DFT results

gas-phase silylation TiCpCl3 + SiH4 → Ti(SiH3)CpCl2 + HCl
functional: PW6B95-D3(BJ)//ωB97X-D3(BJ)
remark: not checked against measurements
Δ‡H at 298 K (singlet PES, referenced to separated reactants): 176.7 kJ/mol

amorphous 2:1:1 indium-gallium-zinc oxide, In atom (with a share of the trapped electrons; neighbours O at 2.10, 2.14 and 2.26 Å; nearest metal Zn at 2.76 Å; 4.51 Å from the defect) at an O vacancy holding one H (charge -1; as H on metal; the missing O was bonded to 2 Ga and 1 Zn; nearest metals Ga at 1.7 Å, Ga at 1.9 Å, Zn at 2.4 Å, Ga at 2.6 Å and Ga at 3.7 Å)
functional: r2SCAN ΔSCF
remark: not checked against measurements; a learned potential made the glass; the structure isn't a minimum in HSE06; metals trap two of the electrons, and in HSE06 such forms are almost never as stable as charge +1; without the cell's charged background, about 0.2 eV higher per unit of positive charge
core-electron binding energy shift ΔCEBE of In 3d from the In mean in the defect-free film: -0.15 eV